Computed values

crystal	case	method	remark	result
bare Mo(110)	surface Mo atom (bonded to 10 Mo, and to C of the adsorbate; level with the adsorbate-free surface's top heavy atom) beside intact adsorbed Mo(C6H6)2, coverage 0.89 per nm²	r2SCAN+rVV10	partly dissociated, with a bond stretched by over 18%; at best metastable, as a reacted form is lower	minimum bond distance r_min(Mo–Mo) 2.64 Å; maximum Mo–Mo bond length 3.20 Å; Mo–C bond length to the adsorbate 2.42 Å
α-cristobalite SiO2(101) with 4.9 single silanols per nm²	(dimethylamino)trimethylsilane adsorbed, 1.63 nm² cell	ωB97M-V//r2SCAN+rVV10	not checked against measurements	adsorption energy for molecular (undissociated) adsorption, negative if favorable -0.98 eV
O-vacancy defect in low-density a-InGaZnO4 (4.75 g cm⁻³)	averaged over 4 O sites, each coordinated by 1 In, 1 Ga and 1 Zn	HSE	a learned potential made the glass; probably too shallow; leaves out levels buried in the valence band	ε_def − E_CBM (occupied Kohn-Sham level), q = 0 -1.62 eV
a free-standing (112) film of 8 cation layers cut from tetragonal (P42/nmc) HfO2	indexed on a 3.6 × 3.6 × 5.2 Å cell, with 1 NH3 taken up on each face per 36 Å² cell	r2SCAN+rVV10	not checked against measurements; it may have no barrier to the lower form; sensitive to the arrangement of H; only metastable	absolute difference in E_vac between the top and bottom surfaces 0.01 eV; ionization energy shift with respect to the bare film (referenced to the bulk band edge, average of both faces) 1.16 eV